Simulation summary

the gas-phase oxidative addition RhCp(CO) + HBr → RhHCpBr(CO) was studied in ωB97X-D3(BJ), where its Rh partial charge in the first reactant (Hirshfeld scheme) equals 0.22 e, its length of the reacting Br–H bond in the second reactant equals 1.42 angstrom, its Mayer bond order in reactant 2 of the Br–H bond involved in the reaction equals 0.99 and its bromine partial charge in reactant 2 (Hirshfeld scheme) equals -0.10 e.
the gas-phase oxidative addition Rh(MeCp) + Cl2 → Rh(MeCp)Cl2 was studied in ωB97X-D3(BJ), where its Rh partial charge in the first reactant (Hirshfeld scheme) equals 0.23 e, its d(Cl–Cl) of the reacting bond in the second reactant equals 1.98 angstrom, its Mayer bond order of the reactive chlorine–chlorine bond in reactant 2 equals 1.10 and its Cl Hirshfeld charge (reaction site, second reactant) equals 0 e.
Within ωB97X-D3(BJ), the gas-phase addition reaction Rh[MeC(NMe)2](CO)₂ + GeH₄ → RhH[MeC(NMe)2](GeH₃)(CO)₂ (Me-amd: N,N'-dimethylacetamidinate) is found to have a Rh partial charge in the first reactant (Hirshfeld scheme) of 0.22 e, a length of the reacting Ge–H bond in the second reactant of 1.53 angstrom, a Mayer bond order in reactant 2 of the Ge–H bond involved in the reaction of 0.96 and a germanium partial charge in reactant 2 (Hirshfeld scheme) of 0.24 e.